Computed values

| compound | system | functional | remark | ⁷¹Ga quadrupole coupling constant (C_Q) [MHz] | quadrupolar asymmetry parameter η_Q |
|---|---|---|---|---|---|
| amorphous In-Ga-Zn-O (In:Ga:Zn = 1:4:1) | Ga atom (neighbours O at 1.77, 1.87 and 1.90 Å; H at 1.74 Å; nearest metal Ga at 3.15 Å; 1.74 Å from the defect) at an O vacancy holding one H (charge +1; as H on metal; the missing O was bonded to 1 In and 2 Ga; nearest metals Ga at 1.8 Å, Ga at 1.9 Å, In at 2.4 Å, Ga at 3.2 Å and Ga at 3.5 Å) | HSE06 on r2SCAN geometries | such values missed their lab check; a learned potential made the glass | -26.3 | 0.77 |